{"formula": "tetragonal GaAl2P3", "sg": "#119", "case": "at 0.5 GPa", "xc": "PET-OMat-S (machine-learned potential)", "average κL at 300 K [W/(m·K)]": 41.76, "lattice contribution to the thermal conductivity normal to the c axis at 300 K [W/(m·K)]": 46.84, "κl,avg (300 K, no isotope scattering) [W/(m·K)]": 42.68}
{"formula": "Ga3B2P3Sb2", "sg": "R3m", "case": "-0.5% biaxial strain in the (0001) plane", "xc": "DFT-r2SCAN", "lowest q = 0 optical phonon frequency ν_opt (minus sign if imaginary) [1/cm]": 42.09}
{"formula": "trigonal Nb5VCN5", "sg": "#156", "xc": "DFT-PBEsol", "cell volume per atom [Å^3/atom]": 10.4}
{"formula": "tetragonal Ru3Mo3N4", "sg": "#99", "xc": "vdW-DF-cx", "remark": "doubtful: it includes the strain energy of another functional's geometry", "formation energy from the elements [eV/atom]": -0.06}